At the DFT (PBEsol) level, LaLuO3 (P3m1) (+1% biaxial strain in the (0001) plane) shows an ε(0) of 22.0. Experiment gives unstrained LaLuO3 (perovskite, Pnma) a static permittivity of 22 (single crystal).

At the rigid-ion Morse (force field) level, Zn2SnGeO6 (R3, no. 146) (-1% biaxial strain in the (0001) plane) shows an average volume per atom of 10.3 Å3/atom.

According to DFT (LDA), NbPt2Se6 (C2/m, no. 12) (on the lattice of NbPt2S6) has a calculated band gap of 0.00 eV.

At the DFT (PBEsol) level, a nanosheet of W2MoS6 (-0.5% biaxial strain in its plane) shows a harmonic mean of the directional hole effective masses of 0.478 m0, an E(ε) − E(0) of 0.963 meV per atom and an average in-plane stress σ2D (+ tensile, − compressive) of -0.926 N/m.

At the PET-MAD-S 1.6 (machine-learned potential) level, ZrV3C4 (R-3m, no. 166) shows an average volume per atom of 10.0 Å3/atom.

According to PBE+U, LiVAs2O7 (P21, no. 4) has a maximum site-projected spin moment of 1.890 μ_B.

According to TPSS, TaAsO (P21/c, no. 14) has a calculated band gap of 0.00 eV.

According to PET-OMat-S (machine-learned potential), NbMo (Cmmm) (+3% biaxial strain in the (100) plane) has an E(ε) − E(0) of 31.65 meV per atom and a half-trace of the in-plane stress tensor (compression negative) of 9.783 GPa.

According to DFT (LDA), Si4C3Ge (Pmm2, no. 25) (remark: doubtful: it includes the strain energy of another functional's geometry) has a formation energy per atom of 0.33 eV per atom.

According to MACE-MPA-0 (machine-learned potential), rhombohedral double perovskite Ba2BiSbO6 (remark: without LO-TO splitting) has a highest optical phonon frequency at Γ of 665 cm-1.

At the DFT (PBE) level, Sr2RhO4 (I4/mmm, no. 139) (at 9 GPa) shows a DOS near EF (about ±0.2 eV) of 0.433 states/eV per atom, a near-EF spin polarization of -35.14 % and a maximum site-projected spin moment of 0.609 μ_B.

According to DFT (PBE), wurtzite ZnO (P63mc) has a calculated smallest direct gap of 0.791 eV. Measurements on ZnO (P63mc) find a band gap of 3.4 eV (298 K).

According to DFT (PBE), Ni3Pd (Fm-3m, no. 225) (at 7.5 GPa) has a DOS near EF (about ±0.2 eV) of 1.509 states/eV per atom, a Fermi velocity averaged over the Fermi surface of 2.501 10⁵ m/s, a near-EF spin polarization of -59.61 % and a maximum site-projected spin moment of 0.628 μ_B.

At the DFT (PBEsol) level, In2GaSbAs2 (Imm2, no. 44) shows an average volume per atom of 28.3 Å3/atom.

At the PET-OMat-S (machine-learned potential) level, L11 NiCu (+3% uniaxial strain along [0001], other dimensions held) shows an E(ε) − E(0) of 9.429 meV per atom and a σ_uniaxial (tensile > 0) of 8.698 GPa.

According to GLLB-SC, Sn2Ge2SeTe3 (Pm, no. 6) has a harmonic mean of the directional hole effective masses of 0.354 m0.